Q: What does optB86b-vdW give for triclinic PdPtI₄ (space group P1̄)?
A: The volume is 32.6 Å³/atom.